Calculated properties

[r2SCAN+U+rVV10] monoclinic K2Cu(C2O4)2·4H2O in P21/c: energy separation between the spin-up and spin-down valence band maxima = 0.36 eV, CBM offset between the two spin channels = 0.92 eV